{"compound": "Hf–N bond breaking by HF(aq) aided by H₃O⁺(aq) at an oxidized hafnium nitride surface (cluster model: HfF₃-NHHf(OH)₃)", "system": "1 M pre-complexed etchant, +3 explicit H2O, new metal-ligand bond forms first", "method": "r2SCAN-D4/SMD//B3LYP-D4", "remark": "this method missed its lab check; the metal has fewer neighbors than in many solids, so may react far more easily than its film; the metal may hold too few waters; ωB97M-V's barriers on metals are below measured ones; forms with a further bridge, which can be much lower, were left out", "maximum Gibbs energy rise from the reactants or any minimum to a later transition state at 25 °C [kJ/mol]": 45.7, "log10 of the pseudo-first-order Eyring rate constant per bond in s⁻¹ at 25 °C and 1 mol/L preassociated etchant": 4.8}
{"compound": "reaction (CH3)2NNH2* → N(CH3)2* + NH2* on Ru(0001) precovered with 1.3 hfac per nm²", "system": "1.59 nm² cell, hfac: hexafluoroacetylacetonate", "method": "RPBE//rev-vdW-DF2", "energy barrier for the surface reaction from the adsorbed initial state [eV]": 0.52}
{"compound": "the reaction Rh(MeCp)(chd)(g) + 12 H2O(g) → Rh(s) + C6H6(g) + 6 CO2(g) + 33/2 H2(g)", "system": "chd: 1,3-cyclohexadiene", "method": "r2SCAN+rVV10//rev-vdW-DF2", "remark": "this method missed its lab check, putting depositions too far uphill", "electronic energy change of the reaction, ΔE [eV]": 6.54, "reaction Gibbs energy at 200 °C with all gaseous species at partial pressures of 1 bar [eV]": -1.87, "reaction Gibbs energy at 300 °C with all gaseous species at partial pressures of 1 bar [eV]": -3.01, "reaction Gibbs energy at 400 °C with all gaseous species at partial pressures of 1 bar [eV]": -4.19}
{"compound": "lone O ad-atom on Ta(100)", "method": "r2SCAN+rVV10", "shortest adatom–Ta bond length at the saddle point of the hop with the lowest activation energy [Å]": 1.96, "Δz from the clean surface's topmost atom, at the saddle point of the hop with the lowest activation energy [Å]": 1.21, "atoms-in-molecules (AIM) charge at the saddle point of the minimum-barrier hop [e]": -1.22, "abs(μ_spin) on the adatom (Hirshfeld, easiest-hop saddle) [μB]": 0.00}
{"compound": "amorphous In-Ga-Zn oxide (In:Ga:Zn = 2:1:3)", "system": "Zn atom (bonded to 4 O; 3.33 Å from the defect) at interstitial H (charge +1; as a hydroxyl; nearest metals In at 2.6 Å, Ga at 2.6 Å, In at 2.7 Å, In at 3.1 Å and In at 3.2 Å)", "method": "HSE06 on r2SCAN geometries", "remark": "such values missed their lab check; a learned potential made the glass; includes a lasting rearrangement of the glass; the sign means little, as η is near 1", "⁶⁷Zn quadrupolar coupling constant C_Q [MHz]": -25.2}
{"compound": "O_i near the a-Al₂O₃/a-In₃GaZn₂O₈ interface", "system": "2.6 Å inward from interface 2 in amorphous In₃GaZn₂O₈, bonded to 1 O + 1 Zn at q = +1 and to 1 Ga + 1 In + 1 Zn at q = -2", "method": "hybrid DFT (HSE06)", "remark": "one site in one model; the glass itself may hold the carrier; not converged with the cell's size; this method missed its lab check", "(+1/0) charge transition level above the a-In₃GaZn₂O₈ VBM [eV]": 0.94, "thermodynamic transition level (+1/0), energy below the conduction band minimum of amorphous In₃GaZn₂O₈ [eV]": 1.32, "(+1/0) charge transition level above the a-Al₂O₃ VBM [eV]": 1.43, "thermodynamic transition level (+1/0), energy below the conduction band minimum of amorphous Al₂O₃ [eV]": 4.00}
{"compound": "Si", "space_group": "Fd3̄m, #227", "system": "ordered alloy with Te on 1 of 16 Si sites, cell formula Si₁₅Te, SG R3m, charge 0, tensile axis [111], other σij = 0", "method": "DFT (r2SCAN)", "remark": "the cell distorts with no load, and only one orientation of that was followed; a metastable form, as the cell has a lower one with no load", "min. Si-Si distance at max. stress (neighbors defined at zero strain) [Å]": 2.33, "maximum Si-Si distance at maximum stress among pairs that are neighbors at zero strain [Å]": 2.77, "minimum Si–Te distance at maximum stress among atoms that are neighbors in the unstrained crystal [Å]": 2.65, "maximum Si–Te bond length at peak stress (bonds as defined in the unstrained crystal) [Å]": 2.65}
{"compound": "zinc-blende GaAs", "space_group": "F4̄3m, #216", "system": "Ta at an interstitial site, charge +2, spin 3/2, about Td symmetry, nucleus: Ga with 4 As at 2.37 to 2.54 Å and 1 Ta at 2.68 Å, 2.68 Å from the atom with the most spin, mean of 4 alike", "method": "DD-PBE0 on HSE06 geometries", "Voronoi spin population of the atom [electrons]": 0.061}